DFT results

Q: What does PBEsol give for the (100) face of Co<sub>2</sub>MoVSi<sub>2</sub> in Pmn2<sub>1</sub> (5.3 Å thick film)?
A: The nearest-neighbor distance averaged over all atoms is 2.296 Å, the extent of the slab's atomic coordinates along the surface normal is 4.109 Å and the closest atom–atom distance is 2.182 Å.

Q: What does PBE give for the (0001) surface of LiMg2 in P63/mmc (22.7 Å film)?
A: The nearest-neighbor distance averaged over all atoms is 3.082 Å, the extent of the slab's atomic coordinates along the surface normal is 20.26 Å and the closest atom–atom distance is 3.063 Å.

Task: estimate the r2SCAN result for the (0001) face of ε-lutetium sulfide (6.0 Å thick film).
Answer: nearest-neighbor distance averaged over all atoms 2.511 Å, extent of the slab's atomic coordinates along the surface normal 4.048 Å and closest atom–atom distance 2.470 Å

Q: What does PBE give for a sheet of Ge2SeS?
A: The nearest-neighbor distance averaged over all atoms is 2.463 Å, the thickness d from the bottommost to the topmost atom is 2.574 Å, the lattice parameter a is 5.771 Å, the unit cell dimension b is 5.779 Å, the mean interatomic distance between selenium and its 3 nearest neighbouring atoms is 2.621 Å and the mean interatomic distance between sulfur and its 3 nearest neighbouring atoms is 2.468 Å.

Q: What does PBEsol give for the (100) face of KC in Immm (11.7 Å thick film)?
A: The nearest-neighbor distance averaged over all atoms is 2.095 Å, the extent of the slab's atomic coordinates along the surface normal is 9.301 Å and the closest atom–atom distance is 1.265 Å.

Task: estimate the PBE+D3(BJ) result for a two-dimensional structure of SnGeSe<sub>4</sub> in P2/m (number of layers: 3).
Answer: nearest-neighbor distance averaged over all atoms 2.615 Å, thickness d from the bottommost to the topmost atom 15.05 Å and average layer-to-layer distance 5.952 Å

Q: What does LDA give for the (110) face of half-Heusler BiPtLu in F-43m (4.6 Å thick film)?
A: The nearest-neighbor distance averaged over all atoms is 2.663 Å, the extent of the slab's atomic coordinates along the surface normal is 2.775 Å and the closest atom–atom distance is 2.585 Å.

Q: What does PBEsol give for the (010) face of GeSi<sub>2</sub>N<sub>4</sub> in P2<sub>1</sub>/m (7.4 Å thick film)?
A: The nearest-neighbor distance averaged over all atoms is 1.716 Å, the extent of the slab's atomic coordinates along the surface normal is 6.550 Å and the closest atom–atom distance is 1.615 Å.

Task: estimate the PBE result for the (110) face of germanium diselenide in I-42d (6.4 Å thick film).
Answer: nearest-neighbor distance averaged over all atoms 2.318 Å, extent of the slab's atomic coordinates along the surface normal 6.790 Å and closest atom–atom distance 2.218 Å

Task: estimate the PBE result for the (110) surface of In in Im-3m (13.5 Å film).
Answer: nearest-neighbor distance averaged over all atoms 3.283 Å, extent of the slab's atomic coordinates along the surface normal 10.74 Å and closest atom–atom distance 3.281 Å

Task: estimate the PBEsol result for a (001) film of NiCu6 (about 8 Å thick ({311} on the underlying cubic axes), with Au for the outermost Cu).
Answer: nearest-neighbor distance averaged over all atoms 2.500 Å and nearest-neighbour separation between a substitutional atom and the host film 2.598 Å

Task: estimate the PBE result for the (11-20) surface of Ga5PAs4 in R3m (4.0 Å film).
Answer: nearest-neighbor distance averaged over all atoms 2.395 Å, extent of the slab's atomic coordinates along the surface normal 2.575 Å and closest atom–atom distance 2.311 Å

Q: What does PBEsol give for the (111) surface of NiTi2 in Fm-3m (6.7 Å film)?
A: The nearest-neighbor distance averaged over all atoms is 2.473 Å, the extent of the slab's atomic coordinates along the surface normal is 4.849 Å and the closest atom–atom distance is 2.470 Å.

Q: What does r2SCAN give for the (100) face of CuAl in C2/m (3.8 Å thick film)?
A: The nearest-neighbor distance averaged over all atoms is 2.523 Å, the extent of the slab's atomic coordinates along the surface normal is 2.178 Å and the closest atom–atom distance is 2.500 Å.

Task: estimate the PBEsol result for a slab cut parallel to the (110) plane of PdScSb (~9 Å thick, indexed on the ordered crystal's axes, outermost Sb replaced by Cd).
Answer: nearest-neighbor distance averaged over all atoms 2.660 Å, thickness d from the bottommost to the topmost atom 6.847 Å and nearest-neighbour separation between a substitutional atom and the host film 2.742 Å

Q: What does LDA give for a (100) film of ScIn3Te4 (about 8 Å thick, with Se for the outermost Te)?
A: The nearest-neighbor distance averaged over all atoms is 2.809 Å, the thickness d from the bottommost to the topmost atom is 6.737 Å and the nearest-neighbour separation between a substitutional atom and the host film is 2.540 Å.

Task: estimate the PBE+D3(BJ) result for a two-dimensional structure of antimony selenide in Pnma (1L).
Answer: nearest-neighbor distance averaged over all atoms 2.715 Å, thickness d from the bottommost to the topmost atom 6.225 Å, lattice parameter a 3.991 Å and unit cell dimension b 9.745 Å

Q: What does PBE give for the (010) face of C54 titanium disilicide (4.1 Å thick film)?
A: The nearest-neighbor distance averaged over all atoms is 2.486 Å, the extent of the slab's atomic coordinates along the surface normal is 3.093 Å and the closest atom–atom distance is 2.458 Å.

Q: What does PBEsol give for the (001) surface of Hf2NbN3 in Cmcm (8.9 Å film)?
A: The nearest-neighbor distance averaged over all atoms is 2.170 Å, the extent of the slab's atomic coordinates along the surface normal is 7.098 Å and the closest atom–atom distance is 2.106 Å.

Task: estimate the PBEsol result for the (100) surface of PtNiGeSi in Pmn21 (7.0 Å film).
Answer: nearest-neighbor distance averaged over all atoms 2.329 Å, extent of the slab's atomic coordinates along the surface normal 5.583 Å and closest atom–atom distance 2.224 Å

Q: What does PBE give for the (001) face of Ta<sub>3</sub>Ge<sub>2</sub>Si<sub>4</sub> in C2 (20.0 Å thick film)?
A: The nearest-neighbor distance averaged over all atoms is 2.603 Å, the extent of the slab's atomic coordinates along the surface normal is 18.35 Å and the closest atom–atom distance is 2.520 Å.

Task: estimate the PBEsol result for the (110) face of B1 zirconium nitride (8.1 Å thick film).
Answer: nearest-neighbor distance averaged over all atoms 2.177 Å, extent of the slab's atomic coordinates along the surface normal 6.269 Å and closest atom–atom distance 2.147 Å

Task: estimate the LDA result for the (110) face of CdLi in Fd-3m (9.2 Å thick film).
Answer: nearest-neighbor distance averaged over all atoms 2.725 Å, extent of the slab's atomic coordinates along the surface normal 6.786 Å and closest atom–atom distance 2.649 Å

Q: What does PBEsol give for the (11-20) face of Hg<sub>5</sub>SSe<sub>4</sub> in R3m (4.3 Å thick film)?
A: The nearest-neighbor distance averaged over all atoms is 2.547 Å, the extent of the slab's atomic coordinates along the surface normal is 2.663 Å and the closest atom–atom distance is 2.461 Å.